compound & symmetry & method & elastic Debye temperature [K] \\
\hline
Ge3Si2C & P3m1 & DFT (LDA) & 484.1 \\
As$_4$NbSe$_4$Ta$_3$ & Pm, monoclinic & DFT-PBEsol & 306.7 \\
Zr$_2$MoRu intermetallic & Fm$\bar{3}$m, cubic & DFT-PBEsol & 352.1 \\
RbNaS & P-6m2 & DFT-PBEsol & 204.6 \\